Computed values

Compound, Symmetry, Case, Theory, Remark, ω_max(Γ) [cm^-1]
B2 AuZn, Pm-3m, at 5 GPa, DFT-PBEsol, without LO-TO splitting, 158
Ti2HfC3, I4/mmm, -, DFT-PBEsol, without LO-TO splitting, 677